Computed values

Mg2CdTe3 (magnesium cadmium telluride) [Cc, no. 9] | Boltzmann equation in r2SCAN | ratio of the best direction's lattice thermal conductivity to the worst's at 300 K by the Boltzmann equation in r2SCAN: 1.16 | lattice thermal conductivity in its worst direction at 300 K by the Boltzmann equation in r2SCAN: 4.73 W/(m K) | mean width of the phonons, as a share of their frequency, at 300 K by the Boltzmann equation in r2SCAN: 1.09 % | mean lattice thermal conductivity at 300 K by the Boltzmann equation in r2SCAN: 5.00 W/(m K) | mean lattice thermal conductivity in r2SCAN at 300 K in grains of 20 nm: 1.16 W/(m K)
In2SnSe (indium tin selenide) [I-42d, no. 122] | Boltzmann equation in r2SCAN (remark: without scattering by electrons) | ratio of the best direction's lattice thermal conductivity to the worst's at 300 K by the Boltzmann equation in r2SCAN: 1.06 | lattice thermal conductivity in its worst direction at 300 K by the Boltzmann equation in r2SCAN: 3.82 W/(m K) | mean lattice thermal conductivity at 300 K by the Boltzmann equation in r2SCAN: 3.97 W/(m K)
Gd3InO6 (gadolinium indium oxide) [R-3, no. 148] | Boltzmann equation in r2SCAN+rVV10 (remark: without scattering by spins) | ratio of the best direction's lattice thermal conductivity to the worst's at 300 K by the Boltzmann equation in r2SCAN: 1.17 | lattice thermal conductivity in its worst direction at 300 K by the Boltzmann equation in r2SCAN: 10.20 W/(m K) | mean lattice thermal conductivity in r2SCAN with dispersion forces at 300 K: 11.36 W/(m K)
Zn3Se2S [Cc] | Boltzmann equation in r2SCAN | ratio of the best direction's lattice thermal conductivity to the worst's at 300 K by the Boltzmann equation in r2SCAN: 1.14 | lattice thermal conductivity in its worst direction at 300 K by the Boltzmann equation in r2SCAN: 13.82 W/(m K) | mean width of the phonons, as a share of their frequency, at 300 K by the Boltzmann equation in r2SCAN: 1.22 % | mean lattice thermal conductivity at 300 K by the Boltzmann equation in r2SCAN: 14.69 W/(m K) | mean lattice thermal conductivity in r2SCAN at 300 K in grains of 20 nm: 2.87 W/(m K)